Simulation summary

Q: What does DFT (r2SCAN) give for cubic ordered K₀.₇₅Na₀.₂₅I [Pm-3m, cubic] (remark: doubtful: it includes the strain energy of another functional's geometry)?
A: The energy of mixing from NaI and KI in the Fm-3m structure is 23.30 meV/atom.